Computed values

gadolinium gallium oxide (GdGaO3) (R-3c), lattice parameters set to GdAlO3 values by MACE-MPA-0 (machine-learned potential) => lowest optical phonon at the zone centre (negative if imaginary) -58.29 cm⁻¹